Computed values

VW (space group Fd-3m, no. 227) (2/2 superlattice) was studied in r²SCAN, where its volume equals 14.6 Å³/atom.
Within rVV10, AlGaSeS (space group Pm) is found to have a bulk modulus of 33 GPa.